- hexagonal CaPd₄Al₆ in P6̄m2, Ni replacing Pd (Ni_Pd) (9-fold site), 1 of 12 replaced: r2SCAN lattice parameter along the a axis 7.209 Å, cell length c 4.046 Å, avg. dopant–NN distance (9 neighbors) 2.482 Å, relative change in mean atomic volume -1.290 %
- monoclinic ordered In₀.₂₅Ga₀.₇₅Te₀.₅S₀.₅ in Pm: rev-vdW-DF2 average volume per atom 27.5 Å³/atom
- trigonal ordered Sr₀.₂₅Ca₀.₇₅Cu in P3m1, (112̄0) surface plane, 6.2 Å thick film: r2SCAN (remark: doubtful) electronic density of states near the Fermi level (within about 0.2 eV) 0.636 states/eV per atom
- Na6AsBi in P-6m2, (11-20) surface, 7.9 Å film: HSE06 mean nearest-neighbour distance 2.971 Å, film thickness measured between the outermost atomic centers 5.803 Å, shortest interatomic distance 2.845 Å
- tetragonal Ta₈Ir in I4/mmm, (110) surface plane, 13.7 Å thick film: HSE12s workfunction 4.94 eV
- TaV3Co2 in Fmm2: r2SCAN electronic density of states near the Fermi level (within about 0.4 eV) 1.038 states/eV per atom, mixing energy relative to Ta₂Co and V₂Co in the I4/mcm structure 28.03 meV per atom
- Ca2Pd2Bi in C2/c, (100) surface, 9.7 Å film: HSE06 (remark: doubtful: this k-mesh is coarse for a metal) ionization potential 2.85 eV
- monoclinic CuI₂Br in P2₁/m: v2-sregTM harmonic average of the effective mass of holes over crystal directions 1.365 m0